Relaxed structures from a DFT study of interstitial H in InAlP2 (P-4m2)

They can include metastable forms and reference structures, such as a clean host or a free molecule. Learned potentials proposed many of the starting structures, and made any amorphous part.

A periodic cell (Al12HIn12P24, charge -1), relaxed in DD-RSH-CAM:
49
Lattice="-4.0164 -8.0328 -5.6938 4.0164 -8.0328 5.6938 -8.0328 4.0164 5.6938" pbc="T T T"
Al -6.04 -5.994 -2.878
P -2.006 -11.887 -1.687
P -2 -4.148 -1.706
P -6.02 -8.008 -1.574
P -6.016 -3.998 -1.582
P -2.01 -8.016 -1.364
In -3.954 -12.008 -0.068
In -0.058 -11.997 -0.069
In -3.948 -4.006 -0.09
In -8.021 -8.011 -0.003
In -8.017 -4 -0.007
In -4.066 -8 0.065
In 0.043 -7.996 0.072
P -0.073 -14.01 1.482
P -7.966 -6.006 1.535
P -7.957 -1.99 1.522
P -4.002 -2.004 1.507
P -0.061 -2.003 1.489
P -4.027 -10.042 1.558
P 0.008 -10.039 1.554
P -4.011 -5.959 1.56
P 0.012 -5.956 1.555
H -10.046 -3.985 1.668
Al -10.051 -2.396 2.604
Al -10.05 -5.667 2.66
Al -2.004 -10.024 2.832
Al -1.997 -5.99 2.839
Al -5.986 -1.982 2.833
Al -2.015 -1.99 2.823
Al 2.005 -10.086 2.864
Al -6.025 -10.039 2.853
Al -6.001 -5.995 2.86
Al 2.007 -5.943 2.862
P -6.029 -12.043 4.131
P -6.018 -8.017 4.137
P -2.008 -8.007 4.118
P 1.995 -8.013 4.079
P -2.008 -3.985 4.139
P -6.007 0.028 4.128
P -6.022 -3.981 4.15
In -8.091 0.009 5.606
In -4.007 -8.011 5.69
In 0.016 -8.011 5.666
In 3.987 -8.009 5.671
In -4.008 -3.993 5.702
P -4.021 -6.006 7.243
P -0.006 -5.986 7.203
P -4.015 -1.983 7.249
Al -2.002 -5.999 8.517

A periodic cell (Al12HIn12P24, net moment 1 μB), relaxed in DD-RSH-CAM:
49
Lattice="-4.0164 -8.0328 -5.6938 4.0164 -8.0328 5.6938 -8.0328 4.0164 5.6938" pbc="T T T"
P -3.996 -6.185 -4.002
Al -6.061 -6.07 -2.781
P -2.085 -12.112 -1.621
P -6.011 -8.081 -1.53
P -1.992 -8.084 -1.533
P -6.007 -4.047 -1.536
P -1.978 -4.042 -1.543
In -3.995 -8.051 0.015
In -8.012 -4.062 0.019
In -3.985 -4.042 0.003
H 0.017 -12.993 1.002
P -3.988 -10.075 1.545
P 0.016 -6.024 1.547
P 0 -1.984 1.539
P 0.026 -10.054 1.615
P -8.015 -6.07 1.561
P -3.978 -6.04 1.551
P -8.005 -2.054 1.571
P -3.999 -2.036 1.554
Al -5.994 -10.107 2.826
Al -10.042 -6.059 2.832
Al -5.985 -6.063 2.842
Al -1.995 -2.039 2.849
Al -1.998 -10.077 2.858
Al -1.98 -6.052 2.855
Al -9.968 -2.054 2.918
Al -5.993 -2.05 2.863
P -5.988 -12.092 4.135
P -5.896 -8.101 4.083
P -1.987 -8.066 4.143
P 2.013 -8.068 4.124
P -6.007 -4.056 4.149
P -1.981 -4.046 4.143
P -6.009 -0.04 4.144
In -8.011 -7.225 5.08
In -3.972 -8.074 5.728
In 0.021 -8.067 5.694
In 0.014 -4.057 5.714
In -8.011 -4.024 5.721
In -3.993 -4.042 5.681
In -8.007 0.005 5.709
In -4.008 -0.035 5.704
P -3.99 -6.048 7.243
P -3.992 -2.048 7.246
P 0.013 -6.066 7.256
Al -5.984 -6.066 8.544
Al -1.992 -6.072 8.549
Al -6.008 -2.068 8.51
In -4.003 -4.034 11.333

A periodic cell (Al12HIn12P24, atomic moments summing to 0.4 μB), relaxed in r2SCAN:
49
Lattice="-4.0164 -8.0328 -5.6938 4.0164 -8.0328 5.6938 -8.0328 4.0164 5.6938" pbc="T T T"
Al -5.989 -5.992 -2.856
P -1.854 -8.015 -1.688
P -1.971 -12.031 -1.564
P -6.013 -8.021 -1.626
P -1.986 -3.996 -1.564
P -5.995 -4.006 -1.541
H -3.072 -8.013 -0.973
In -3.973 -12.043 -0.013
In -8.023 -4.002 -0.018
In -3.986 -3.996 -0.011
In 0.028 -7.998 0.053
In -4.821 -8.019 0.606
P 0.028 -14.038 1.534
P -7.993 -6.01 1.518
P -7.992 -1.984 1.517
P -3.986 -1.998 1.549
P 0.017 -1.999 1.54
P -3.947 -10.122 1.623
P 0.041 -10.026 1.555
P 0.033 -5.985 1.568
P -3.949 -5.919 1.621
Al -9.999 -6.056 2.775
Al -6.001 -1.995 2.835
Al -1.981 -2.015 2.841
Al -9.996 -1.937 2.782
Al -5.996 -10.035 2.853
Al -1.94 -10.027 2.878
Al -5.996 -5.996 2.853
Al -1.945 -5.997 2.884
P -6.015 -12.051 4.137
P -5.989 -8.012 4.135
P -1.964 -8.012 4.15
P 2.03 -8.013 4.144
P -6.03 0.012 4.114
P -6.037 -3.982 4.151
P -1.98 -3.992 4.167
In -8.01 -12.041 5.689
In -7.992 -8.008 5.682
In -3.983 -7.998 5.681
In 0.038 -8.013 5.713
In -4.011 -3.992 5.688
In -8.019 0.014 5.683
In -4.017 0.005 5.653
P -3.986 -5.999 7.235
P 0.033 -6.004 7.247
P -3.99 -1.986 7.232
Al -5.981 -5.998 8.541
Al -1.983 -6.009 8.53
Al -5.982 -1.997 8.538
